Crystal; Symmetry; Method; Remark; Mean atomic volume [Å3/atom]
InAlN2; Pmc2_1, no. 26; DFT (r2SCAN); -; 12.8
Fe2CoNi; Pmmm; MEAM (force field); doubtful: it relaxed to a cell whose proportions differ from the given one's by over 8%; 11.5